First-principles data

Compound; Symmetry; Case; Method; Remark; log10 of the equilibrium concentration of dissolved S in atoms per host atom at 100 °C; log10 of the equilibrium concentration of dissolved S in atoms per host atom at 400 °C; log10 of the equilibrium concentration of dissolved S in atoms per host atom at 800 °C
Ni2Al3; P-3m1; S interstitial, host Ni forced off its site and replaced there by S, exposed to 1 bar H2S + 1 bar H2, compound formation suppressed; r2SCAN; "not checked against measurements; the lowest interstitial has a host atom off its site, which may take a high barrier to reach; in the undisturbed crystal it would dissolve less, bind to vacancies more strongly and perhaps move faster"; -22.8; -13.5; -9.1
NbAl3; I4/mmm; interstitial S, under 1 bar of S2, if no compound forms; RPBE on rescaled r2SCAN geometries; not checked against measurements; -48.7; -29.3; -20.3
Ta; P42/mnm; interstitial S, under 1 bar of S2, if no compound forms; r2SCAN; "not checked against measurements; beyond the dilute limit, so only a formal value"; 10.4; 3.2; 0.0
titanium; P63/mmc; S at a vacancy trap site, equilibrated vacancies, P_S2 = 1 bar, provided no compound phase forms; PBEsol on rescaled r2SCAN geometries; "not checked against measurements; beyond the dilute limit, so only a formal value"; 25.7; 12.4; 6.3
cobalt; P63/mmc; S interstitial, ferromagnetic host, exposed to H2S and H2 at 1 bar each, provided no compound precipitates; PBEsol on rescaled RPBE geometries; not checked against measurements; -35.4; -20.6; -13.5
platinum; Fm-3m; S interstitial, in equilibrium with S2 at 1 bar, compound phases excluded; PBEsol on rescaled r2SCAN geometries; "not checked against measurements; run without spin, though r2SCAN would give the crystal moments; the small cell strains the interstitial, raising its energy"; -31.7; -19.8; -14.2
Ni2Si; Pnma; interstitial S, under 1 bar each of H2S and H2, if no compound forms; PBEsol on rescaled r2SCAN geometries; "not checked against measurements; the small cell strains the interstitial, raising its energy"; -61.4; -35.3; -23.0
ruthenium; P63/mmc; S interstitial, P_H2S = P_H2 = 1 bar, solid solution only, compounds not considered; RPBE on rescaled r2SCAN geometries; "not checked against measurements; the small cell strains the interstitial, raising its energy"; -58.8; -34.0; -22.4
MoSi2; I4/mmm; interstitial S, under 1 bar each of H2S and H2, if no compound forms; RPBE on rescaled r2SCAN geometries; not checked against measurements; -90.8; -51.4; -33.1